First-principles data

- PdTe2 in P-3m1: r2SCAN meta-GGA heat of formation -0.33 eV/atom [experiment: formation enthalpy = -75.75 kJ/mol (298.15 K, solution calorimetry)]